According to r2SCAN, ZnSc2GeO6 (R3) has an elastic tensor component C15 of 0.0 GPa.